DFT results

Formula & Space group & Method & Magnetic moment per atom [μB/atom] \\
\hline
CsAgPuTe3 & Cmcm & r2SCAN+rVV10 & 0.0 \\